Simulation summary

CoFe₂Ni (space group P4/mmm, #123) by MACE-MPA-0 (machine-learned potential) -> compression modulus 151 GPa
Ca₄O₈PbSn (space group P2/m, #10) by MACE-MPA-0 (machine-learned potential) -> compression modulus 112 GPa
C₅NbTa₂W₃ (space group P1, #1) by PET-OMAD-S (machine-learned potential) -> compression modulus 319 GPa
AlInNb₆ (space group Pm3̄, #200) by MACE-MPA-0 (machine-learned potential) -> compression modulus 122 GPa
InN₄Zr₃ (space group Pm3̄m, #221) by PET-MAD-S 1.6 (machine-learned potential) -> compression modulus 210 GPa
CoCu₂Ni (space group Cm, #8) by PET-OMat-S (machine-learned potential) -> compression modulus 170 GPa
Al₃GaPt₂ (space group Pn3̄m, #224) by DFT (PBEsol) -> compression modulus 140 GPa
BiSbSeTe₂ (space group R3m, #160) by PBE+D3(BJ) -> compression modulus 39 GPa